First-principles data

With DFT-PBEsol, we obtain for Rb5RhTeO2 in P4/mmm a magnetic moment of 0.22 μB per atom.